Computed values

1. the gas-phase reaction Ga(OSiMe3)3 → Ga(OSiMe3)2 + OSiMe3: CCSD(T)//PBE0-D3(BJ) (remark: not checked against measurements) bond dissociation energy at 298 K (as an enthalpy) 463.6 kJ mol⁻¹
2. bare m-ZrO2(-111) surface, C atom (bonded to O and 2 C) of intact adsorbed hexafluoroacetylacetone (enol), surface coverage 0.75 nm⁻²: HSE06 ΔSCF on r2SCAN+rVV10 geometries (remark: not checked against measurements; at best metastable, as a reacted form is lower) C 1s core-level shift vs. gas-phase hexafluoroacetylacetone (reference C bonded to O and 2 C, 1.23, 1.43 and 1.54 Å from its non-H neighbours) -2.67 eV
3. gas-phase reaction Sc(OiPr)3 → Sc(OiPr)2 + OiPr: PBE0-D3(BJ) Sc-O bond distance to the departing ligand in the reactant complex 1.874 Å, total Wiberg-Mayer bond index to the leaving ligand 0.89, relaxed force constant of the cleaved bond, before cleavage 338 N/m, total Bader charge of the departing ligand in the reactant complex -0.70 e, vertical electronic dissociation energy (unrelaxed fragments) 477 kJ mol⁻¹
4. the aqueous cleavage of the Ge-Si bond of Ge(SiH3)(OH)2-SiH3 (a cluster model of SiGe) by NH3, 3 further explicit waters, etchant at 1 mol/L, an alternative to the lowest path found, associative path: LC-ωPBE-D3(BJ)/SMD//B3LYP-D4 (remark: this method missed its lab check; ωB97M-V's barriers for Ge and SiGe are far above those from measured etch rates) ΔG‡ at 25 °C (maximum rise in G from the reactants or any prior minimum) 152.9 kJ mol⁻¹
5. InGaZnO4 in a low-density amorphous state at 4.75 g/cm³, O atom (bonded to 2 In, 1 Ga and 1 Zn at 2.02 to 2.30 Å), melt-quench model no. 6, without defects: r2SCAN with semicore states (remark: such values missed their lab check; a learned potential made the glass; the sign means little, as η is near 1) C_Q(¹⁷O) -2.53 MHz
6. [WO2(H3SiO4)(OH)(H2O)2] in water, distorted octahedral, singlet, ligand bound by 1 O, protonated at O ×3; ligand, in any protonation state: silicate: ωB97M-V/SMD//B3LYP-D4 with no outer waters HOMO level -10.779 eV, lowest unoccupied molecular orbital (LUMO) energy (state may be diffuse) 0.516 eV, ΔE_solv (continuum model) -221.4 kJ mol⁻¹, total dipole moment 18.07 D
7. gas-phase electron-impact dissociative ionization IrF(CO)2 + e⁻ → F⁺ + Ir(CO)2 + 2e⁻: PBE0-D3(BJ)//ωB97X-D3(BJ) (remark: not checked against measurements) E_th (thermochemical, 0 K) 22.11 eV
8. transition state of the gas-phase oxidative addition NbCp(CO)3 + NH3 → NbH(NH2)Cp(CO)3, singlet PES: ωB97X-D3(BJ) imag. freq. (abs. value) 1231 cm^-1, Hirshfeld charge of the first reactant fragment 0.16 e
9. intermetallic Ni3Sn (space group Pmmn), (100) surface on top, current in-plane and orthogonal to [001], single-crystal, purely diffuse surfaces, a the shorter of the a and b axes: r2SCAN + a Boltzmann size-effect model (remark: not checked against measurements; its bulk resistivity comes from a calculation that missed its lab check) resistivity at 295 K for a film thickness of 5 nm 18.0 micro-ohm cm, resistivity at 295 K for a film thickness of 10 nm 14.4 micro-ohm cm, resistivity at 295 K for a film thickness of 20 nm 12.1 micro-ohm cm
10. monoclinic HfO2 (space group P21/c), Hg incorporated on the Hf sublattice (Hg_{Hf}), overall spin moment 1 μB when the defect charge is -3, 0 μB when it is -4, metastable arrangement when it is -4: DD-r2SCAN (remark: one charge is never the lowest (negative U)) E(4-/3-) - E_VBM 5.51 eV, E_CBM - E(4-/3-) 1.07 eV
11. C (space group Fd-3m), in shear on (111) along [1-10], other stresses relaxed: r²SCAN length of the most stretched C–C bond at 30.6% shear strain 1.716 Å
12. polar orthorhombic (Pca21) Hf0.75Zr0.25O2 with Al on 12.5% of the cation sites and compensating vacancies on 3.12% of the O sites, stress-free, one quasi-random Hf21Zr7Al4O62 cell: r²SCAN (remark: not checked against measurements) a lattice parameter 5.287 Å, unit-cell edge b 4.990 Å, lattice constant c 5.056 Å
13. a free-standing (10-11) film of 3 cation layers cut from hexagonal (P-3m1) La2O3, indexed on a 3.9 × 3.9 × 6.1 Å cell, bare: r2SCAN+rVV10 (remark: not checked against measurements; the film left that phase as it relaxed, and what it became depends on the search) mean cation–anion bond length in cation layer 1 (numbered from the higher-vacuum-level side) 2.401 Å, mean cation–anion bond length in cation layer 2 (numbered from the higher-vacuum-level side) 2.461 Å, mean cation–anion bond length in cation layer 3 (numbered from the higher-vacuum-level side) 2.296 Å
14. O-vacancy defect near the interface of an amorphous SiO2 film on amorphous InGaZnO4 (model #2), 1.8 Å into the amorphous SiO2 from interface 1, total charge 0, reaction: Si-Si + HF → Si-F + H-Si: r²SCAN (remark: one path at one site in one model; may include a change elsewhere in the stack; the reactants have a lower arrangement; not checked against measurements) E_IS relative to neutral site + HF(g) -0.31 eV
15. Hf0.5Zr0.5O2:Sb (Pca2₁, 6.25% cation-site substitution, 1.56% of O sites vacant for charge balance), zero stress, one Hf15Zr15Sb2O63 SQS supercell, best unconstrained minimum-energy path found for switching 32 f.u.: GGA-PBEsol (remark: not checked against measurements) ferroelectric switching barrier 46.0 meV per formula unit
16. gaseous AlCl(NH3), name: amminechloroaluminium: ωB97M-V//ωB97X-D3(BJ) (remark: not checked against measurements; the ion is at best metastable) vertical detachment energy (VDE) of the anion as a loosely bound fragment complex 0.26 eV
17. decomposition of surface-bound Co(NO) to Co* and NO* on Si-terminated CoSi2 (111): harmonic transition-state theory on optB88-vdW//rev-vdW-DF2 (remark: the same calculation in rev-vdW-DF2 missed its lab check on barriers; an earlier saddle may be higher) log10(k_f/s⁻¹) at 200 °C -3.5, log10(k_f/s⁻¹) at 300 °C -0.8, log10(k_f/s⁻¹) at 400 °C 1.1, log10 of the reverse rate constant in s⁻¹ at 300 °C, per site at unit coverages 8.9
18. gas-phase dissociative electron attachment e⁻ + c-C4HF7 → c-C4F7⁻ + H, parent molecule: heptafluorocyclobutane: PBE0-D3(BJ)//ωB97X-D3(BJ) (remark: not checked against measurements) E_th (thermochemical, 0 K) 1.03 eV
19. gallium phosphide GaP (space group F-43m), silicon replacing phosphorus at the intrinsic stacking fault on the (111) plane, q = -1: HSE06 on r2SCAN geometries (VASP) (remark: not checked against measurements; uncertain by about 0.005 eV from the potential step across the fault) dopant segregation energy at the site closest to the fault plane, taken from the side of the polar fault with the lower dopant energy, negative values meaning segregation is favored 0.003 eV, dopant segregation energy at the most favorable site near the fault, taken from the side of the polar fault with the lower dopant energy, negative values meaning segregation is favored 0.001 eV
20. ZrCl(NH2) → Zr(NH2) + Cl (gas phase): CCSD(T)//ωB97X-D3(BJ) (remark: not checked against measurements; a ground state's spin is unsure) BDE at 0 K 5.03 eV
21. reaction of Hf(CH3O)4 with Si2H6 to form Hf(CH3O)3(SiH3) and SiH3OCH3 in the gas phase: ωB97X-D3(BJ) reaction entropy ΔS_r (298 K, 1 bar) 23.5 J/(mol K), ZPE correction to ΔH_rxn 3.4 kJ mol⁻¹
22. cubic perovskite TiSrO3, Sb incorporated on the Ti sublattice (Sb_{Ti}), chemical potentials referenced to the elemental phases: HSE (remark: a hybrid suits this metal reservoir poorly; not checked against measurements) formation energy ΔE_f with the Fermi level at the center of the bandgap 4.86 eV, favoured charge state with the Fermi energy at the middle of the band gap 1 e, formation energy at the VBM for charge state +1 3.20 eV
23. the gas-phase reaction Pb(OH)4 → Pb(OH)3 + OH: PBE0-D3(BJ) (remark: not checked against measurements) bond dissociation energy at 298 K (as an enthalpy) 228.8 kJ mol⁻¹, ΔrS(298 K, 1 bar) 155 J/(mol K)
24. Re (space group P63/mmc), Ca substituting for Re at the I2 intrinsic stacking fault on (0001): r²SCAN (remark: this method missed its lab check) Δγ per 1% of sites (dilute random solution estimate) -67.5 mJ/m²